Computed values

When ordered TiSi₀.₅Ge₀.₅ in Pmmm (biaxially strained by -0.5% in the (001) plane) is calculated with PET-OMAD-S (machine-learned potential), the strain energy per atom is 0.571 meV atom⁻¹ and the average in-plane stress (tensile positive) is -1.251 GPa.
We ran DFT (PBEsol) on α-Ga₂O₃ (biaxially strained by -1.2% in the (0001) plane) and found that its strain energy per atom is 4.122 meV atom⁻¹ and its average in-plane stress (tensile positive) is -5.726 GPa.
When BiMn₂ScO₆ in R3 ((0001) biaxial strain, ε∥ = -2.4%, ε⊥ = 0) is calculated with MACE-MPA-0 (machine-learned potential), the strain energy per atom is 16.21 meV atom⁻¹ and the average in-plane stress (tensile positive) is -9.214 GPa.
We ran vdW-DF-cx on ordered In₀.₇₅Al₀.₂₅P in Cm (uniaxial strain ∥ [001]: -0.8%) and found that its strain energy per atom is 0.441 meV atom⁻¹ and its tension-positive uniaxial stress is -0.715 GPa.
When Co2PtNiSi4 in Pm (+2.25% shear strain between [100] and [010]) is calculated with GFN1-xTB (tight binding) (remark: doubtful: it relaxed to a cell whose proportions differ from the given one's by over 8%), the strain energy per atom is 1.123 meV atom⁻¹ and the shear stress is 1.173 GPa.
We ran DFT (LDA) on ordered SrHf₀.₅Ti₀.₅O₃ in I4/m (biaxially strained by +2.4% in the (110) plane) and found that its strain energy per atom is 17.84 meV atom⁻¹ and its average in-plane stress (tensile positive) is 9.243 GPa.
When ScAlO₃ in R3c (biaxially strained by +1% in the (0001) plane) is calculated with rigid-ion Morse (force field), the strain energy per atom is 2.963 meV atom⁻¹ and the average in-plane stress (tensile positive) is 4.679 GPa.
When ScGe₂SbTe₅ in P3m1 (biaxially strained by -2% in the (0001) plane) is calculated with rev-vdW-DF2, the strain energy per atom is 6.315 meV atom⁻¹ and the average in-plane stress (tensile positive) is -1.770 GPa.
We ran SevenNet-l3i5 (machine-learned potential) on Ga₂Al₂GeO₈ in Cm ((001) biaxial strain, ε∥ = +1.6%, ε⊥ = 0) and found that its strain energy per atom is 6.655 meV atom⁻¹ and its average in-plane stress (tensile positive) is 6.014 GPa.
We ran MACE-MPA-0+D3(BJ) (machine-learned potential) on ordered Mg₀.₅Zn₀.₅H₂O₂ in P2/m (biaxially strained by +2.4% in the (100) plane) and found that its strain energy per atom is 5.443 meV atom⁻¹ and its average in-plane stress (tensile positive) is 4.320 GPa.
When a two-dimensional structure of As₂Se₃ (-2.4% uniaxial strain along the shortest lattice vector) is calculated with DFT (PBEsol), the strain energy per atom is 4.348 meV atom⁻¹ and the in-plane uniaxial stress (+ tensile, − compressive) is -1.633 N/m.
When HfTiV2N4 in P2/m (+1% biaxial strain in the (001) plane) is calculated with GFN1-xTB (tight binding) (remark: doubtful: it relaxed to a cell whose proportions differ from the given one's by over 8%), the strain energy per atom is 1.824 meV atom⁻¹ and the average in-plane stress (tensile positive) is 3.159 GPa.